Calculated properties

[r²SCAN] Mg2ScNbO6 in R3: electronic permittivity = 4.20, ionic permittivity = 15.3, refractive index = 2.05, birefringence = 0.042, reflectance below the gap = 0.118, electronic polarisability = 13.5 Å³ per formula unit
[HSE06+SOC] orthorhombic AsPRu in Pmn2₁, valence-band holes: Seebeck coefficient at 600 K (doping 1e+18 per cm³) = 600 μV/K, Seebeck coefficient at 600 K (doping 1e+19 per cm³) = 404 μV/K, Seebeck coefficient at 600 K (doping 1e+20 per cm³) = 228 μV/K, Seebeck coefficient at 600 K (doping 1e+21 per cm³) = 113 μV/K
[r2SCAN+rVV10] CaSn2O3 in Pnma: mean phonon frequency (Ca) = 229 cm-1, mean phonon frequency (Sn) = 139 cm-1, mean phonon frequency (O) = 381 cm-1
[r²SCAN] monoclinic Al₂N₄Sr₃ in C2/c: mean longitudinal polar phonon = 56 meV
[r²SCAN] Li2CeN2 in P-3m1: energy above hull = 0.0 meV/atom, cohesive energy = 4.46 eV/atom, density = 5.02 g/cm³
[r2SCAN+SOC] Rb2CO3 in P21/c, holes (remark: The holes are so heavy that they may hop rather than move in bands, which the calculation assumes): Seebeck coefficient at 900 K (doping 1e+18 per cm³) = 828 μV/K, Seebeck coefficient at 900 K (doping 1e+19 per cm³) = 630 μV/K, Seebeck coefficient at 900 K (doping 1e+20 per cm³) = 431 μV/K, Seebeck coefficient at 900 K (doping 1e+21 per cm³) = 229 μV/K
[r2SCAN+SOC] cubic dysprosium arsenide in Fm3̄m, electrons as charge carriers (remark: The undoped crystal's own electrons and holes change the coefficient by 10 μV/K or more up to 10²⁰ per cm³ at 300 K, up to 10²¹ at 600 K and up to 10²¹ at 900 K, and the second set's often at heavier doping and lower temperature too. Those values hang on the overlap, and on giving electrons and holes the same relaxation time. r2SCAN can close a real gap. In the DFT code and without spin-orbit coupling, HSE06 gives these bands no gap): highest power factor over relaxation time (300 K) = 1.8 ×10¹⁰ W/(m K² s), highest power factor over relaxation time (600 K) = 7.2 ×10¹⁰ W/(m K² s), highest power factor over relaxation time (900 K) = 16 ×10¹⁰ W/(m K² s)
[r²SCAN] rhombohedral O₈S₂SnZn in R3̄ (remark: has imaginary modes; without LO-TO splitting): highest zone-center phonon frequency = 1134 cm-1
[r²SCAN] trigonal potassium pentavanadate in P31m: largest shear thickness coupling k2 = 11.0 %, largest clamped film e31f = 0.37 C/m², largest harvesting figure = 1.5 GPa
[r²SCAN] hexagonal Y2O2S in P-3m1, at 300 K: cubic forces at classical thermal displacements percent of harmonic = 14, four phonon percent of heat carrying phonons scattering = 4, tunnelling percent of conductivity = 1
[r²SCAN] cubic Cd₃MgO₄ in P4̄3m: strongest Raman line = 111 cm-1, strongest Raman line percent of area = 59, strongest Raman line efficiency = 220 ×10⁻⁹ per cm per sr, total Raman efficiency = 370 ×10⁻⁹ per cm per sr, mean electronic permittivity = 4.85
[r²SCAN] F₁₂In₂Li₃Na₃ garnet: mean on site force constant (Na) = 39 N/m, mean on site force constant (Li) = 89 N/m, mean on site force constant (In) = 376 N/m, mean on site force constant (F) = 106 N/m